Calculated properties

r2SCAN run on NdMnGeH [P4/nmm], (001) slab, 2 H termination above Nd and, on the other side, Nd termination above Ge finished: average surface formation energy = 1.55 J m⁻², average of the principal surface stresses (mean of both faces, tension positive) = 0.4 N/m
r2SCAN run on ZrNi2Al5 [I4/mmm], (001) slab, ZrAl termination above 2 Al and, on the other side, 2 Al termination above Ni finished: average surface formation energy = 2.00 J m⁻², average of the principal surface stresses (mean of both faces, tension positive) = 0.2 N/m
r2SCAN run on Ag5Hg4P8Cl5 [C2/m], (111) surface, ending in 2 Ag over Cl and, on the other side, ending in Hg2Cl over 2 Ag finished: average surface formation energy = 0.54 J m⁻², average of the principal surface stresses (mean of both faces, tension positive) = 0.3 N/m
r2SCAN run on La3FeSiS7 [P63], (10-11) slab, a half layer of S termination above LaS finished: average surface formation energy = 0.68 J m⁻², average of the principal surface stresses (mean of both faces, tension positive) = 0.2 N/m
r2SCAN run on ZrRh2Pt [P4/mmm], (100) slab, ZrRh termination above RhPt and, on the other side, RhPt termination above ZrRh finished: average surface formation energy = 2.48 J m⁻², average of the principal surface stresses (mean of both faces, tension positive) = 2.1 N/m
r2SCAN run on ScCu4Sn [F-43m], (100) slab, Sc termination above 2 Cu and, on the other side, 2 Cu termination above Sn finished: average surface formation energy = 1.29 J m⁻², average of the principal surface stresses (mean of both faces, tension positive) = 1.9 N/m
r2SCAN run on MnFeAl12 [Amm2], (011) slab, Al termination above Al, 2 Al, 2 Al, Al and Mn and, on the other side, 2 Al termination above 2 Al, Al and Fe finished: average surface formation energy = 1.36 J m⁻², average of the principal surface stresses (mean of both faces, tension positive) = 1.4 N/m
r2SCAN+rVV10 run on Cd4Te3S [Pmm2], (010) slab, CdTe termination above CdTe and CdS and, on the other side, CdTe termination above CdS finished: average surface formation energy = 0.38 J m⁻², average of the principal surface stresses (mean of both faces, tension positive) = 0.5 N/m
r2SCAN run on ScAgGe [P-62m], (11-21) slab, AgGe termination above Sc and, on the other side, 2 Ge termination above 2 Sc finished: average surface formation energy = 1.25 J m⁻², average of the principal surface stresses (mean of both faces, tension positive) = 1.1 N/m
r2SCAN run on HfTaCr4 [F-43m], (100) surface, ending in Hf over 2 Cr and, on the other side, ending in 2 Cr over Ta finished: average surface formation energy = 3.41 J m⁻², average of the principal surface stresses (mean of both faces, tension positive) = 3.5 N/m
r2SCAN run on CaPd2Ge2 [I4/mmm], (101) slab, Ca termination above Pd and, on the other side, Pd termination above Ge finished: average surface formation energy = 1.08 J m⁻², average of the principal surface stresses (mean of both faces, tension positive) = 0.5 N/m
r2SCAN run on BaCu2Ga [R-3m], (0001) slab, Ba termination above Cu and, on the other side, Cu termination above Ga finished: average surface formation energy = 0.83 J m⁻², average of the principal surface stresses (mean of both faces, tension positive) = 0.0 N/m